Calculated properties

| formula | space group | functional | remark | net magnetic moment [μB/atom] |
|---|---|---|---|---|
| trigonal Ba3HfTi2O9 | P-3m1, No. 164 | DFT-r2SCAN | - | 0.00 |
| rhombohedral Ti5Ge4N3 | R-3m, No. 166 | DFT-r2SCAN | - | 0.00 |
| trigonal LuGeSe3 | P-31c, No. 163 | HSE06+D3 | - | 0.00 |
| trigonal HfTaC | P3m1, No. 156 | DFT-r2SCAN | the magnetic order is undecided | 0.12 |
| orthorhombic WRe5Ga6Si6 | Cmm2, No. 35 | DFT-r2SCAN | - | 0.00 |
| tetragonal CaLaPd6 | P4/mmm, No. 123 | BEEF-vdW | - | 0.00 |
| Bi3GaMo2O12 | P-4 | DFT-r2SCAN | - | 0.00 |
| trigonal Ti2NCl2 | P-3m1, No. 164 | DFT-r2SCAN | - | 0.00 |
| HgCd3Ta4O14 | C2/m | DFT-HSE06 | - | 0.00 |
| BaLa7As6SeS | Pmmm | r2SCAN+rVV10 | - | 0.00 |
| AlF | F-43m | DFT-r2SCAN | - | 0.00 |
| Mo3SeF24 | Fm-3m | optB86b-vdW | - | 0.00 |
| tetragonal Nb6AlBi | I4/mmm, No. 139 | DFT-r2SCAN | - | 0.00 |
| CoZn3Ga | R-3m | DFT-r2SCAN | - | 0.00 |
| triclinic ThP2O7 | P1, No. 1 | DFT-r2SCAN | - | 0.00 |
| orthorhombic AcGaO3 | Imma, No. 74 | DFT-r2SCAN | - | 0.00 |